Simulation summary

| Compound | Symmetry | System | Theory | Result |
|---|---|---|---|---|
| CdWN2 | P63mc | (10-15) surface | r2SCAN+rVV10 | specific surface energy 1.58 J/m² |
| orthorhombic AlInMg28Cu2O32 | Cmmm | - | r2SCANh | theoretical band gap Eg 1.82 eV |
| Ti3SnB | Pm-3m | - | r2SCAN | formation enthalpy -0.53 eV per atom |
| triclinic Hg3AgCl8 | P-1 | - | r2SCAN+rVV10 | calculated density 5.33 g/cm3; energy relative to competing phases 18 meV per atom; cohesive energy (E_coh) 2.08 eV per atom |